Al3Ni2Lu [P6/mmm] / PBE / ρ: 6.62 g/cm³ / formation energy with respect to competing phases: 2 meV/atom / cohesive energy: 4.64 eV/atom / Fermi-level density of states: 0.40 per eV per atom
Y2ScGe2 [Immm] / r2SCAN / ρ: 5.27 g/cm³ / formation energy with respect to competing phases: 88 meV/atom / cohesive energy: 4.88 eV/atom / Fermi-level density of states: 0.42 per eV per atom
BaHgSe2 [Pnnm] / r2SCAN+rVV10 / ρ: 5.82 g/cm³ / cohesive energy: 3.40 eV/atom
Sc2PdBaSe6 [C2/m] / r2SCAN+rVV10 / ρ: 4.59 g/cm³ / formation energy with respect to competing phases: 166 meV/atom / cohesive energy: 4.56 eV/atom
VMgLiO4 [Cmcm] / r2SCAN / ρ: 3.24 g/cm³ / formation energy with respect to competing phases: -5 meV/atom / cohesive energy: 5.50 eV/atom
HfLi2O3 [C2/c] / r2SCAN / ρ: 6.70 g/cm³ / formation energy with respect to competing phases: -23 meV/atom / cohesive energy: 6.01 eV/atom; vs expt.: HfLi2O3 (Cc): density = 6.54 g/cm³ (directly measured, not X-ray density)
PdMgTe [F-43m] / r2SCAN+rVV10 / ρ: 6.75 g/cm³ / formation energy with respect to competing phases: 30 meV/atom / cohesive energy: 3.64 eV/atom / Fermi-level density of states: 0.03 per eV per atom
AuCs6SbTe [P-6] / r2SCAN+rVV10 / ρ: 4.56 g/cm³ / formation energy with respect to competing phases: 26 meV/atom / cohesive energy: 2.25 eV/atom
PbNbBF10 [P1] / r2SCAN+rVV10 / ρ: 4.65 g/cm³ / formation energy with respect to competing phases: 24 meV/atom / cohesive energy: 5.05 eV/atom
BeCoB [Cmcm] / r2SCAN / ρ: 5.86 g/cm³ / Fermi-level density of states: 0.24 per eV per atom
TiOBr [Pmmn] / PBE / ρ: 3.80 g/cm³ / formation energy with respect to competing phases: 28 meV/atom / cohesive energy: 5.40 eV/atom / Fermi-level density of states: 0.55 per eV per atom; vs expt.: density = 4.22 g/cm³ (293 K, pycnometry)
ZnBe4Li [F-43m] / r2SCAN / ρ: 3.11 g/cm³ / formation energy with respect to competing phases: 46 meV/atom / cohesive energy: 3.07 eV/atom / Fermi-level density of states: 0.26 per eV per atom